Simulation summary

Crystal; Space group; System; Method; Result
SnGe; Fmmm; +3% biaxial strain in the (001) plane; MACE-MPA-0 (machine-learned potential); "strain energy per atom 5.954 meV per atom; ⟨σ∥⟩ (tension positive) 1.256 GPa"
Mn4O3S3; R32; +3% biaxial strain in the (0001) plane; MACE-MPA-0 (machine-learned potential); "strain energy per atom 10.56 meV per atom; ⟨σ∥⟩ (tension positive) 3.510 GPa"
Ga5AlAs6; No. 146; biaxially strained by +3.6% in the (0001) plane, cell otherwise fixed; r2SCAN meta-GGA; "strain energy per atom 31.34 meV per atom; ⟨σ∥⟩ (tension positive) 5.627 GPa"
LaLuSi2O7; No. 5; applied [100]–[010] shear of +6.75%; DFT (PBEsol); "strain energy per atom 8.696 meV per atom; shearing stress 3.067 GPa"
Ta2NbCN2; No. 6; biaxially strained by +3% in the (100) plane, cell otherwise fixed; PET-OMat-S (machine-learned potential); "strain energy per atom 43.33 meV per atom; ⟨σ∥⟩ (tension positive) 17.83 GPa"
KLiTa2O6; No. 146; ε_biax = -0.75% in the (0001) plane; DFT (PBEsol); "strain energy per atom 0.972 meV per atom; ⟨σ∥⟩ (tension positive) -1.294 GPa"
HfTi3AlN3; No. 164; +1% strain applied along the [0001] axis; DFT (PBE); "strain energy per atom 1.101 meV per atom; σ_uniaxial (tensile > 0) 2.899 GPa"
Ba2HfZrO6; No. 225; +3% strain applied along the [110] axis; PET-OMAD-S+D3(BJ) (machine-learned potential); "strain energy per atom 9.205 meV per atom; σ_uniaxial (tensile > 0) 6.881 GPa"